Task: estimate the r2SCAN+SOC result for a neutral Au vacancy (VAu) in AgAuS2 [P21/c] (32-atom cell, μi = μi(pure element)) (remark: doubtful: it includes the strain energy of another functional's geometry).
Answer: formation energy E_f 2.36 eV

Task: estimate the r2SCAN+D3(BJ)-ATM result for a freestanding sheet of Cu2HfSe3 [P21/m] (1L).
Answer: valence band maximum below the vacuum level 4.93 eV

Q: What does r2SCAN+D3(BJ) give for I substituting for Te (site 5 of 5) in Bi2Sb2STe5 [Cm] (1 in 15)?
A: The a is 7.591 angstrom, the unit-cell edge length b is 4.277 angstrom, the c-axis lattice parameter is 20.17 angstrom, the average distance from the impurity site to the 3 nearest atoms is 3.207 angstrom and the per-atom volume change ΔV/V0 is 1.079 %.

Q: What does PBEsol+D3 give for the (11-20) surface plane of CsO3Br [R3m] (12.9 Å thin film)?
A: The valence band maximum below the vacuum level is 6.15 eV.

Task: estimate the DFT-r2SCAN result for the (111) surface plane of Cu3Si [Pm-3m] (10.4 Å thin film).
Answer: mean nearest-neighbor separation 2.508 angstrom, separation of the film's two opposite outermost atomic planes 8.425 angstrom and shortest nearest-neighbor distance 2.474 angstrom

Q: What does PET-OMat-S (machine-learned potential) give for Zr6MnInBi [P-6]?
A: The shear sound speed (polycrystalline) is 2.313 km/s and the elastic Debye temperature θD is 274.4 K.

Q: What does DFT-HSE06 give for a neutral Ni vacancy (VNi) in Pd2NiSe4 [Imma] (28-atom cell, μi = μi(pure element)) (remark: doubtful: it includes the strain energy of another functional's geometry)?
A: The formation energy E_f is 2.55 eV.

Q: What does DFT-HSE06 give for Ba2Pt3CuGe4 [P-4m2]?
A: The average DOS within approximately ±0.4 eV of the Fermi level is 0.404 states/eV per atom.